the TiCo2Al(100) surface [Imm2] (4.6 Å thick layer) was studied in GGA-PBEsol, where its ⟨d_NN⟩ equals 2.411 Å, its slab thickness between the outermost nuclei equals 3.236 Å and its shortest interatomic distance equals 2.339 Å.

A neutral iridium monovacancy in ZrIr2Pt [P4/mmm] (32-atom supercell, referenced to the pure elements) was studied in HSE (remark: doubtful: it includes the strain energy of another functional's geometry), where its E_form equals 2.77 eV.

the EuHfS3(100) surface [Pnma] (14.1 Å thick layer) was studied in r²SCAN, where its IP equals 4.29 eV.

Within HSE, iron on the ruthenium site in RuIr3Co3 [P6_3/m] (substitution level 1/4) is found to have an average DOS within approximately ±0.4 eV of the Fermi level of 0.418 states/eV per atom, a spin polarization near the Fermi level of 7.63 % and a largest atomic spin magnetic moment of 3.426 μB.